First-principles data

crystal	case	functional	remark	result
single NO molecule on a suspended h-BN monolayer with a two-ring decavacancy whose 8 edge atoms are each saturated by a single H	the relaxed defect's two sides differ, and one is called the upper	r²SCAN+rVV10	r2SCAN+rVV10 missed its lab check on the few such cases measured	potential energy at the permeation saddle point relative to infinite gas–sheet separation 0.055 eV; adsorption energy (in its physisorption well on the way out below, negative if bound) -0.170 eV; adsorption energy (in its physisorption well on the upper side on the way in, negative if bound) -0.158 eV; barrier to pass through the sheet from its deepest physisorption well 0.225 eV
single CH4 molecule on freestanding single-layer 1H-MoS2 with a one-ring pore removing three Mo and three S columns	-	RPBE-D3(0) on r²SCAN+rVV10 geometries	r2SCAN+rVV10 missed its lab check on the few such cases measured; the empty sheet may be in a higher spin state; one such state, which may not be the lowest	energy of the chemisorbed state relative to the free gas molecule -0.31 eV
one N2 molecule on free-standing pristine graphene	-	RPBE-D3(0) on r²SCAN+rVV10 geometries	r2SCAN+rVV10 missed its lab check on the few such cases measured; bonds of the sheet break open; one such state, which may not be the lowest	energy of the chemisorbed state relative to the free gas molecule 6.50 eV